Crystal  Symmetry  System  Method  Result  experiment
NaRh₂B₂  Fddd  -  DFT (r2SCAN)  density ρ 5.95 g/cm³; crystal binding energy relative to isolated atoms 5.20 eV per atom; density of states at the Fermi level 0.212 per eV per atom  -
ThPaCN  P4/mmm  -  DFT (r2SCAN)  density ρ 11.92 g/cm³; energy relative to competing phases 33 meV atom⁻¹; crystal binding energy relative to isolated atoms 7.28 eV per atom  -
MoNiB  Pnma  -  DFT (r2SCAN)  density ρ 8.98 g/cm³; energy relative to competing phases 15 meV atom⁻¹; crystal binding energy relative to isolated atoms 5.90 eV per atom; density of states at the Fermi level 0.59 per eV per atom  -
GaOCl  Pca2₁  -  optB86b-vdW  density ρ 3.35 g/cm³; energy relative to competing phases 1 meV atom⁻¹  -
Ag₅F  P-3m1  -  DFT (r2SCAN)  density ρ 9.66 g/cm³; energy relative to competing phases 4 meV atom⁻¹; crystal binding energy relative to isolated atoms 2.96 eV per atom; density of states at the Fermi level 0.19 per eV per atom  -
Li9Ni8Al19  P-31m  no spin  DFT (r2SCAN)  density ρ 3.79 g/cm³; crystal binding energy relative to isolated atoms 3.76 eV per atom; density of states at the Fermi level 0.193 per eV per atom  -
Hf₃TaNi₄InSn₃  P-4m2  -  DFT (r2SCAN)  density ρ 10.70 g/cm³; energy relative to competing phases 34 meV atom⁻¹; crystal binding energy relative to isolated atoms 5.35 eV per atom  -
CdAl₃Sb₃Se  R3m  -  DFT (r2SCAN)  density ρ 4.53 g/cm³; energy relative to competing phases 76 meV atom⁻¹; crystal binding energy relative to isolated atoms 3.08 eV per atom  -
Co₃₂Si₁₅B  Pm  -  DFT (r2SCAN)  density ρ 7.73 g/cm³; energy relative to competing phases 27 meV atom⁻¹; crystal binding energy relative to isolated atoms 5.03 eV per atom; density of states at the Fermi level 0.47 per eV per atom  -
CuGeO₃  P-62m  -  r2SCAN+U+rVV10  density ρ 4.41 g/cm³; energy relative to competing phases 85 meV atom⁻¹  CuGeO3 (Pmma): density = 5.11 g/cm³
Sm₃BCN₄  Imm2  -  DFT (r2SCAN)  density ρ 7.78 g/cm³; energy relative to competing phases 107 meV atom⁻¹; density of states at the Fermi level 0.14 per eV per atom  -
ScHf₃C₄  R-3m  -  DFT (r2SCAN)  density ρ 10.38 g/cm³; energy relative to competing phases 54 meV atom⁻¹; crystal binding energy relative to isolated atoms 7.61 eV per atom; density of states at the Fermi level 0.28 per eV per atom  -
Zn₂InGa₂As₃Te₂  C2  -  r2SCAN+rVV10  density ρ 5.58 g/cm³; energy relative to competing phases 41 meV atom⁻¹; crystal binding energy relative to isolated atoms 3.05 eV per atom  -
CsLaO2  P63/mmc  -  r2SCAN+rVV10  density ρ 6.06 g/cm³; energy relative to competing phases -82 meV atom⁻¹; crystal binding energy relative to isolated atoms 5.53 eV per atom  -
Bi₂SeS₂  C2/m  -  r2SCAN+D4  density ρ 6.62 g/cm³; energy relative to competing phases 42 meV atom⁻¹  -
Ta₄Sn₂GeC₂  P-6m2  -  DFT (r2SCAN)  density ρ 12.07 g/cm³; energy relative to competing phases 108 meV atom⁻¹; crystal binding energy relative to isolated atoms 6.75 eV per atom; density of states at the Fermi level 0.28 per eV per atom  -